First-principles data

With CCSD(T)//ωB97X-D3(BJ), we obtain for the gas-phase dissociative ionization e⁻ + AsH(vinyl) → As(vinyl)⁺ + H + 2 e⁻ (remark: not checked against measurements) a thermodynamic threshold energy at 0 K of 11.21 eV.
Calculations on a surface O atom (bonded to 2 Al, and to Al of the adsorbate; level with the adsorbate-free surface's top heavy atom) beside the adsorbed product of the step O-H* + AlCl3 → O-AlCl2* + HCl on hydroxylated α-Al$_{2}$O$_{3}$(0001) slab carrying 15.3 bridging OH groups per square nanometer of surface (coverage = 0.73/nm2) with r2SCAN+rVV10 (remark: the product may have lower forms) yield a minimum bond distance r$_{min}$(O–Al) of 1.79 angstrom, a longest O–Al bond length of 1.89 angstrom and an O–Al bond length to the adsorbate of 1.73 angstrom.